Computed values

Formula, Symmetry, System, Functional, Remark, Result
gaseous MgCl(OH), -, name: chloro(hydroxo)magnesium, PBE0-D3(BJ)//ωB97X-D3(BJ), not checked against measurements, IE_v 10.64 eV; adiabatic ionisation potential (AIP) 10.49 eV; EA (vertical) 0.30 eV; electron affinity (adiabatic) 0.79 eV; vertical electron detachment energy of the anion 1.44 eV
silicon(IV) oxide, -, "oxygen recoil atom, alpha-quartz phase, 2 bonds to Si, simulation cell of 180 atoms at 0 K, initial velocity roughly 3° from [0001] and 68° from head-on to a bonded neighbour, O atom 3.0 Å forward along that line and 1.2 Å off it, one run with recoil energy 14.3 eV", r2SCAN molecular dynamics, -, recoil atom displacement after 2.59 fs 0.34 Å; recoil atom displacement after 4.4 fs 0.56 Å; recoil atom displacement after 6.31 fs 0.78 Å; recoil atom displacement after 8.34 fs 1.00 Å; recoil atom displacement after 12.95 fs 1.43 Å; recoil atom displacement after 18.99 fs 1.86 Å
OH adsorbed on Ni(111), -, surface cell area 0.85 nm², RPBE//rev-vdW-DF2, not checked against measurements, "mean formation energy per adsorbate at 1.2 per nm², against H2O(g) and H2(g) 0.16 eV; mean formation energy per adsorbate at 4.7 per nm², against H2O(g) and H2(g) 0.25 eV; mean formation energy per adsorbate at 7.1 per nm², against H2O(g) and H2(g) 0.26 eV; mean formation energy per adsorbate at 9.4 per nm², against H2O(g) and H2(g) 0.33 eV"
elemental lithium, No. 229, "Fuchs–Sondheimer p = 0, no grain-boundary scattering, averaged over orientations", PBEsol + a Boltzmann size-effect model, -, thin-film resistivity at 295 K and 5 nm thickness 21.7 μΩ·cm; thin-film resistivity at 295 K and 10 nm thickness 16.7 μΩ·cm; thin-film resistivity at 295 K and 20 nm thickness 13.9 μΩ·cm; thin-film resistivity at 295 K and 50 nm thickness 12.1 μΩ·cm